Computed values

Mn2FeSn in Ama2, (100) surface, 4.3 Å film / DFT-LDA / magnetic moment 2.41 μB/atom
ilmenite ZnSnO₃ (0001), 4.7 Å film / PBEsol+D3(BJ) (remark: doubtful: it includes the strain energy of another functional's geometry) / surface energy 1.03 J/m2
InGaAlAs3 in P3m1 / DFT (PBEsol) / calculated gap between filled and empty levels 0.155 eV
LaTe₃, Se at the Te position (SeTe) (4-fold site) in a sheet, 1 in 24 / DFT (PBEsol) (remark: doubtful: the cells may differ in a second way, such as a distortion that only some of them made, so their differences needn't come from the stated change) / substitution energy -0.86 eV
TiMo₃S₈ in P-6m2, neutral S interstitial (Sᵢ), 36-atom cell / GFN1-xTB (tight binding) / density of states within about 0.4 eV of the Fermi level 0.267 states/eV per atom
Al₂PSb (11-20) in P3m1, 6.1 Å film / PET-OMat-S (machine-learned potential) / surface energy 0.52 J/m2
MnP-type RhGe (100), 5.7 Å film / MACE-MPA-0 (machine-learned potential) / surface energy 1.56 J/m2
LaSbTe in P4/nmm, neutral Sb vacancy, 24-atom cell, from the pure elements / PET-OMat-S (machine-learned potential) / formation energy 1.14 eV